Calculated properties

* MnSn(PO4)2 (space group P21/m), at 600 K: r2SCAN+U frequency below which phonons contribute 50% of κL 53 cm⁻¹, frequency below which phonons contribute 90% of κL 157 cm⁻¹